Calculated properties

HSE06 on r²SCAN geometries gives N_S at the perfect screw dislocation in zinc(II) sulfide [F-43m] (Burgers vector 1/2⟨110⟩, line along ⟨110⟩, core structure: shuffle set, in the middle of a six-membered ring, one defect per 15.2 Å of line) (remark: the same calculation in r2SCAN missed its lab check in Si) a binding energy to the dislocation (positive if they attract, charge -1) of 0.15 eV.
DD-PBE0 on HSE06 geometries gives selenium on the oxygen site in monoclinic zirconium oxide (charge +1, spin 1/2, on the O site with 3 Zr at a mean 2.09 Å, about C1 symmetry, nucleus: Se with 2 O at 2.42 to 2.58 Å and 4 Zr at 2.52 to 2.95 Å, part of the defect and with the most spin) (remark: this charge is never the stable one) a net spin on the atom (in its Voronoi cell) of 0.530 electrons.